Formula, System, Functional, Remark, Ionization energy [eV]
WAsBr, "2D sheet, +0.5% in-plane biaxial strain", SCAN, doubtful, 6.10
HfSeTe, "sheet, +3% biaxial strain in its plane", DFT-PBE, -, 4.97
Al2TeSe, 2D sheet, hybrid DFT (HSE06), doubtful, 5.80
GeSb2SeTe3, "2D sheet, +1.2% in-plane biaxial strain", RPBE, doubtful, 4.94
SnGeSb4Te8, 2D sheet, DFT-PBE, -, 4.75
SnSb2Te4, "2D sheet, -1.5% in-plane biaxial strain", DFT (LDA), -, 4.70
BiSbS3, "2D sheet, -0.75% in-plane uniaxial strain perpendicular to the shortest lattice vector", DFT (r2SCAN), doubtful, 6.22
HfTiS2Se2, 2D sheet, DFT-PBEsol, -, 6.32
CdHgBr4, "sheet, +3.2% uniaxial strain in its plane, at right angles to a shortest lattice vector", DFT-PBE, -, 7.05
Re2Se3S, "sheet, +1.5% biaxial strain in its plane", DFT-PBEsol, doubtful, 5.42
Sn2SSe, "2D sheet, +3.2% in-plane uniaxial strain perpendicular to the shortest lattice vector", LAK, -, 4.50
MoSeTe, sheet, DFT (r2SCAN), -, 5.19
Bi4TeSe5, 2D sheet, DFT-PBEsol, doubtful, 5.90
SnSSe, 2D sheet, DFT-PBEsol, doubtful, 6.00
Sb2SeTe2, 2D sheet, DFT (r2SCAN), -, 5.04
BiOBr, sheet, DFT (r2SCAN), -, 7.45